Computed values

Compound; Space group; Case; Method; Result
C₂OTh₃(001); Immm; -; r²SCAN+rVV10; surface energy 1.56 J/m^2
Ag₂Au₃Ba₃; Cmcm; -; r²SCAN+rVV10; mean atomic volume 28.5 Å³ per atom
Fe5Ir; Cmmm; (112) surface; r2SCAN meta-GGA; workfunction 4.05 eV
H₂I₃O₉Rb(11̄0); P1; -; r²SCAN+rVV10; surface energy 0.40 J/m^2
CrVO₄ (chromium(III) vanadate); C2/m; -; r²SCAN+U; calculated smallest direct band-gap energy Eg,dir 1.08 eV
Ca₃IrN₃; Cmcm; -; r2SCAN meta-GGA; mean atomic volume 15.5 Å³ per atom
AlInO₃; P6₃/mmc; start: r²SCAN; GW (G₀W₀@r²SCAN); calculated energy band gap 4.77 eV
Nb₈Ru; I4/mmm; -; PBEsol with the coupling to phonons; electronic specific heat coefficient γ 30.77 mJ/(mol K²)
Al₂GeN₄Zn; Pmn2₁; -; G0W0 with spin-orbit coupling; calculated energy band gap 4.90 eV
RbV3O8; P21/m; -; r²SCAN+rVV10; "shear modulus μ 23 GPa; E-modulus 57 GPa"
Al₂Se₂Te; I4₁md; -; rev-vdW-DF2; mean atomic volume 28.3 Å³ per atom
ReP3; Pnma; -; r2SCAN meta-GGA; bulk modulus K 182 GPa